First-principles data

Crystal  Space group  Case  Method  Result
1T-NbSe2  -  -  r2SCAN+rVV10+SOC  electronic DOS in a window of about ±0.2 eV centered on the Fermi energy 0.593 states/eV per atom; average band velocity magnitude at EF 4.593 10⁵ m/s
Ag4LaSr3  R-3m, #166  -  DFT-r2SCAN  electronic DOS in a window of about ±0.2 eV centered on the Fermi energy 0.736 states/eV per atom
Nb3Au2  I4/mmm  +0.5% biaxial strain in the (001) plane  DFT-PBEsol  electronic DOS in a window of about ±0.2 eV centered on the Fermi energy 0.672 states/eV per atom; total energy per atom referenced to zero strain 0.727 meV atom⁻¹; avg. in-plane stress (+ = tension) 1.466 GPa
V2MoSe4Te2  P-6m2  -  TASK  electronic DOS in a window of about ±0.2 eV centered on the Fermi energy 0.281 states/eV per atom; degree of spin polarisation around EF 38.17 %; largest local spin magnetic moment μ_spin 1.483 μB
NbInS3  P21/m, #11  under biaxial strain of -1% in the (100) plane  DFT (LDA)  electronic DOS in a window of about ±0.2 eV centered on the Fermi energy 0.213 states/eV per atom
CoW4Nb5  P4/mmm, #123  -  BEEF-vdW  electronic DOS in a window of about ±0.2 eV centered on the Fermi energy 0.760 states/eV per atom
Al2In2PAs3  Cmmm, #65  2 GPa  DFT-HSE06  electronic DOS in a window of about ±0.2 eV centered on the Fermi energy 0.372 states/eV per atom
Ni3Fe7  C2/m, #12  uniaxial [001] strain of +2%  DFT-r2SCAN  electronic DOS in a window of about ±0.2 eV centered on the Fermi energy 0.731 states/eV per atom; degree of spin polarisation around EF -65.72 %; largest local spin magnetic moment μ_spin 2.810 μB
Sc5HfMn4  P4/mmm  -  DFT-r2SCAN  electronic DOS in a window of about ±0.2 eV centered on the Fermi energy 1.174 states/eV per atom; degree of spin polarisation around EF -30.06 %; Voigt–Reuss–Hill shear modulus 36.17 GPa; VRH-averaged elastic modulus E 91.49 GPa; c11 101.3 GPa; c12 42.36 GPa
rock salt YSe  Fm-3m, #225  4.5 GPa  DFT-PBEsol  electronic DOS in a window of about ±0.2 eV centered on the Fermi energy 0.462 states/eV per atom; average band velocity magnitude at EF 8.936 10⁵ m/s
NiSbSn  R-3m, #166  under biaxial strain of -0.5% in the (0001) plane  DFT-r2SCAN  electronic DOS in a window of about ±0.2 eV centered on the Fermi energy 0.489 states/eV per atom; total energy per atom referenced to zero strain 0.121 meV atom⁻¹; avg. in-plane stress (+ = tension) -0.159 GPa
Pt2Si3  P63/mmc, #194  8 GPa  AM05  electronic DOS in a window of about ±0.2 eV centered on the Fermi energy 0.262 states/eV per atom
CoRu2Sb  Fm-3m  -  DFT-HSE06  electronic DOS in a window of about ±0.2 eV centered on the Fermi energy 0.274 states/eV per atom; degree of spin polarisation around EF 49.50 %; largest local spin magnetic moment μ_spin 2.238 μB
SnAlCa6O2  Fm-3m, #225  +3% (001) biaxial strain, out-of-plane dimension fixed  vdW-DF  electronic DOS in a window of about ±0.2 eV centered on the Fermi energy 0.570 states/eV per atom
Al4N2AsSb  P3m1, #156  10 GPa  MS2  electronic DOS in a window of about ±0.2 eV centered on the Fermi energy 0.249 states/eV per atom
Mo2Co3Al  Cmmm  at 6 GPa  DFT-PBEsol  electronic DOS in a window of about ±0.2 eV centered on the Fermi energy 0.782 states/eV per atom